reaction Hf(NH2)CpCl2* + H* → Hf(NH2)CpCl* + HCl* on Hf/N-terminated HfN(100) by harmonic transition-state theory on RPBE//rev-vdW-DF2 (remark: freeing the products takes more than this barrier; only an estimate, as no saddle converged; a reactant or product has no intact minimum) => base-10 logarithm of the per-site forward rate constant in s⁻¹ at 200 °C and unit coverages -10.5, base-10 logarithm of the per-site forward rate constant in s⁻¹ at 300 °C and unit coverages -6.3, base-10 logarithm of the per-site forward rate constant in s⁻¹ at 400 °C and unit coverages -3.3
the reaction Mo(C6H6)* → Mo* + C6H6* on Mo(110) by harmonic transition-state theory on rev-vdW-DF2 (remark: this method missed its lab check on barriers; an adsorbate's ring lies on the surface, and has nearly left its metal) => log10 k<sub>fwd</sub> (s⁻¹) at 200 °C 8.6, log10 k<sub>fwd</sub> (s⁻¹) at 300 °C 9.4, log10 k<sub>fwd</sub> (s⁻¹) at 400 °C 10.0
reaction Rh(acac)(cod)* + O* → Rh(acac)* + cyclo[CH(O)CH2CH2CHCHCH2CH2CH]* on Rh(211) precovered with 7.9 O per nm², 1.78 nm² cell, acac: acetylacetonate, cod: 1,5-cyclooctadiene by harmonic transition-state theory on RPBE//rev-vdW-DF2 (remark: the surface itself rearranges; the layer rearranges into a higher form than its reference, and a lower one may exist; the barrier may be too high, as the path starts above the reactants' lowest state; the barrier may be too low, as DFT didn't follow the whole path; a lower path may have been missed; DFT didn't follow the whole path; may be too fast, as any rise to the separated fragments isn't counted) => base-10 logarithm of the per-site forward rate constant in s⁻¹ at 200 °C and unit coverages -37.5, base-10 logarithm of the per-site forward rate constant in s⁻¹ at 300 °C and unit coverages -28.6, base-10 logarithm of the per-site forward rate constant in s⁻¹ at 400 °C and unit coverages -22.4
the reaction Cu(acac)2* → Cu(acac)* + acac* on Al-terminated θ-CuAl2(001) precovered with 1.1 acac per nm², 1.83 nm² cell, acac: acetylacetonate by harmonic transition-state theory on RPBE//rev-vdW-DF2 (remark: it may split as it lands; the saddle has no imaginary mode on a rigid slab; may be too fast, as any rise to the separated fragments isn't counted) => log10 k<sub>fwd</sub> (s⁻¹) at 200 °C 12.2, log10 k<sub>fwd</sub> (s⁻¹) at 300 °C 12.2, log10 k<sub>fwd</sub> (s⁻¹) at 400 °C 12.3
HCOOH* → HCOO* + H* on Cp-precovered Ru(0001) (1.3 Cp/nm²), 1.59 nm² cell by harmonic transition-state theory on rev-vdW-DF2 (remark: this method missed its lab check on clean surfaces' barriers) => log10 k<sub>fwd</sub> (s⁻¹) at 200 °C 12.7, log10 k<sub>fwd</sub> (s⁻¹) at 300 °C 12.8, log10 k<sub>fwd</sub> (s⁻¹) at 400 °C 12.9, log₁₀(k_−1/s⁻¹), reverse step, per site with θ = 1 for each reacting adsorbate, T = 300 °C 1.9
ZrBr<sub>4</sub>* → ZrBr<sub>3</sub>* + Br* on D0₂₃-ZrAl<sub>3</sub>(110), Al-terminated by harmonic transition-state theory on r2SCAN+rVV10//rev-vdW-DF2 (remark: the same calculation in rev-vdW-DF2 missed its lab check on barriers) => log10 k<sub>fwd</sub> (s⁻¹) at 200 °C 3.1, log10 k<sub>fwd</sub> (s⁻¹) at 300 °C 4.8, log10 k<sub>fwd</sub> (s⁻¹) at 400 °C 6.0, log₁₀(k_−1/s⁻¹), reverse step, per site with θ = 1 for each reacting adsorbate, T = 300 °C 7.6, log10 of the reactive sticking coefficient at 300 °C 0.0
H elimination from adsorbed cyclo[CH(CH<sub>2</sub>CH<sub>3</sub>)CH<sub>2</sub>CH<sub>2</sub>CH<sub>2</sub>CH<sub>2</sub>] to adsorbed cyclo[C(CH<sub>2</sub>CH<sub>3</sub>)CH<sub>2</sub>CH<sub>2</sub>CH<sub>2</sub>CH<sub>2</sub>] plus adsorbed H on the Al-terminated Ni<sub>2</sub>Al<sub>3</sub>(10-11) surface by harmonic transition-state theory on optB88-vdW//rev-vdW-DF2 (remark: the same calculation in rev-vdW-DF2 missed its lab check on barriers) => log10 k<sub>fwd</sub> (s⁻¹) at 200 °C -2.9, log10 k<sub>fwd</sub> (s⁻¹) at 300 °C -0.2, log10 k<sub>fwd</sub> (s⁻¹) at 400 °C 1.7, log₁₀(k_−1/s⁻¹), reverse step, per site with θ = 1 for each reacting adsorbate, T = 300 °C -2.8, log10 of the reactive sticking coefficient at 300 °C -10.9
the reaction Pt(CH3)3(Cp)* → Pt(CH3)2(Cp)* + CH3* on Si-terminated PtSi(011) (axes b < a < c) precovered with 5.7 Cl per nm², 1.58 nm² cell by harmonic transition-state theory on rev-vdW-DF2 (remark: this method missed its lab check on clean surfaces' barriers; the surface itself rearranges; may be too fast, as any rise to the separated fragments isn't counted) => log10 k<sub>fwd</sub> (s⁻¹) at 200 °C 0.6, log10 k<sub>fwd</sub> (s⁻¹) at 300 °C 2.5, log10 k<sub>fwd</sub> (s⁻¹) at 400 °C 3.8, log10(s<sub>r</sub>) at 300 °C, with s<sub>r</sub> the reactive sticking coefficient without blocking by the layer -11.9